{"compound": "underdense amorphous InGaZnO4 of density 4.75 g/cm³", "system": "O atom (bonded to 2 In, 1 Ga and 1 Zn; 3.72 Å from the defect) at interstitial H (charge -1; as H on metal; nearest metals Ga at 1.6 Å, Ga at 2.0 Å, Ga at 2.8 Å, Zn at 3.3 Å and In at 3.4 Å)", "method": "r2SCAN", "remark": "not checked against measurements; a learned potential made the glass; usually not the lowest form at this charge; without the cell's charged background, about 0.2 eV higher per unit of positive charge; with the core hole its sign may differ", "initial-state O 1s binding-energy shift (relative to its element's mean in the defect-free film) [eV]": 0.39, "initial-state O 1s binding-energy shift (relative to the same atom without the defect) [eV]": -0.33}